Calculated properties

According to rSCAN, the (110) facet of cubic diamond (C) (12.6 Å thick hydrogen-passivated film) has an electron affinity of 0.68 eV.